Computed values

Ag₃Pt₂ (space group P2/m), neutral Pt vacancy (next to 10 Ag and 2 Pt), in the silver-rich limit, using a cell of 40 atoms
functional: HSE06
remark: doubtful: it includes the strain energy of another functional's geometry
energy of formation: 0.92 eV

Ni₃PdCo (space group R3m)
functional: BEEF-vdW
DOS within ~0.2 eV of EF: 1.327 states/eV per atom
spin polarization around the Fermi energy: -73.90 %
maximum site-projected spin moment: 1.758 μ_B

Co₄Rh(110) (space group I4/mmm), d_slab = 7.2 Å
functional: PBEsol
surface energy: 2.75 J/m2

IrRhZnGa (space group F-43m), (110) surface, 8.5 Å film
functional: LDA
E_vac − EF: 5.15 eV

RaPdO3 (space group P63mc), Co substituting for Pd, 1 in 6
functional: PBEsol
net spin magnetic moment per cell: 1 μ_B
maximum site-projected spin moment: 0.599 μ_B

ScAsSe (space group I4/mmm)
functional: HSE06
calculated occupied-unoccupied gap: 0.000 eV

AlB2-type chromium diboride(101̄1), d_slab = 9.6 Å
functional: HSE06
remark: doubtful: the run may have ended in a false, metastable or unconverged electronic or spin state
DOS within ~0.2 eV of EF: 0.192 states/eV per atom
spin polarization around the Fermi energy: -0.87 %
maximum site-projected spin moment: 2.296 μ_B

BeMgC (space group F4̄3m)
functional: SG4
directionally averaged hole effective mass (harmonic mean): 0.406 m_e
ΔH_mix relative to Mg₂C (Fm3̄m) and Be₂C (Fm3̄m): 246.4 meV per atom

ordered CdS₀.₅Te₀.₅ (space group R3m), neutral Cd-on-Te antisite (site 2 of 4), 48 atoms per supercell
functional: SOGGA
remark: doubtful: the moment doesn't fit the electron count, so bands are partly filled on this k-mesh
net spin magnetic moment per cell: 1.556 μ_B
maximum site-projected spin moment: 0.116 μ_B

Hg3ZnS2Se2 (space group Pmm2), neutral Zn vacancy, 32-atom cell, from the pure elements
functional: MS0
remark: doubtful: it includes the strain energy of another functional's geometry
energy of formation: 2.90 eV

ordered Sn₀.₅Ge₀.₅N (space group Ima2)
functional: r2SCAN+D3(BJ)
atomic volume: 13.7 Å^3/atom

NiAs-type CuSn (space group P6₃/mmc), Ni atom occupying a Sn lattice site, site fraction 1/16
functional: r²SCAN
DOS within ~0.4 eV of EF: 0.367 states/eV per atom

MgZnS2 (space group P-4m2), neutral S vacancy, under +1.5% of biaxial strain in the (001) plane, 32-atom cell
functional: PBEsol
mean outward relaxation of the nearest neighbours around the defect: -0.191 Å
maximum change in position of a host atom: 0.537 Å

Ti3MoCo2 (space group P4/mmm), (101) surface, 8.6 Å film
functional: r2SCAN+rVV10
DOS within ~0.2 eV of EF: 1.000 states/eV per atom

ordered In₀.₅Ga₀.₅S₀.₅Se₀.₅ (space group R3m), Co atom occupying an In lattice site (next to 1 Ga and 3 S), Co doping level: 12.5%
functional: HSE06+D3(BJ)
calculated maximum gap around the Fermi energy: 0.842 eV
calculated occupied-unoccupied gap: 0.298 eV
net spin magnetic moment per cell: 2 μ_B
maximum site-projected spin moment: 2.299 μ_B

Au₅Ag₃Ti₆ (space group Amm2)
functional: r²SCAN
remark: doubtful
atomic volume: 16.9 Å^3/atom

ZrHf₅N₆ (space group Cm), neutral C interstitial, pure-element reservoirs, 36-atom supercell
functional: r2SCAN+D3(BJ)
energy of formation: 4.73 eV

AlRu₃Ta₄ (space group P4/mmm)
functional: HSEsol
calculated energy gap: 0.00 eV

ordered Ta₀.₅Nb₀.₅S₂ (space group P2/m)
functional: mBEEF
remark: doubtful: it includes the strain energy of another functional's geometry
ΔH_mix relative to TaS₂ (R3̄m) and NbS₂ (R3̄m): -3.097 meV per atom

PtTa (space group Pmma), Al atom occupying a Pt lattice site, site fraction 1/16
functional: HSE06
DOS within ~0.4 eV of EF: 0.568 states/eV per atom

ZnPd₂Sc₃(110) (space group P4/mmm), d_slab = 7.0 Å
functional: HSEsol
remark: doubtful: it includes the strain energy of another functional's geometry
surface energy: 1.44 J/m2

Ca₄OCl₆ (space group P6₃mc), N atom occupying an O lattice site, site fraction 1/4
functional: PBEsol
substitution energy E_sub: 6.03 eV

ZnAg₈Au₂ (space group C2/m)
functional: PET-MAD-S 1.6 (machine-learned potential)
softest optical mode frequency at q = 0 (negative if unstable): 58.91 1/cm

MoFeO₄Cl (space group P4/nmm), 2D sheet, number of layers: 1
functional: TASK
remark: not the ground state
maximum site-projected spin moment: 4.165 μ_B